{"compound": "amorphous In-Ga-Zn-O (In:Ga:Zn = 5:1:3)", "system": "O atom (bonded to 2 In and 2 Zn; 3.08 Å from the defect) at an O vacancy holding one H (charge -1; as H on metal; the missing O was bonded to 2 In, 1 Ga and 1 Zn; nearest metals Ga at 1.8 Å, In at 2.1 Å, In at 2.2 Å, Zn at 2.2 Å and In at 3.5 Å)", "method": "HSE06 on r2SCAN geometries", "remark": "such values missed their lab check; a learned potential made the glass; it may ionize in a larger cell; metals trap two of the electrons, and in HSE06 such forms are almost never as stable as charge +1", "quadrupole coupling C_Q of ¹⁷O [MHz]": 1.04}
{"compound": "amorphous indium-gallium oxide (1:2 In:Ga)", "system": "O atom (bonded to 2 In and 2 Ga; 3.64 Å from the defect) at interstitial H (charge +1; as a hydroxyl; nearest metals Ga at 2.3 Å, Ga at 2.4 Å, In at 2.5 Å, Ga at 3.0 Å and In at 3.0 Å)", "method": "LAK on r2SCAN geometries", "remark": "such values missed their lab check; a learned potential made the glass", "quadrupole coupling C_Q of ¹⁷O [MHz]": -1.87}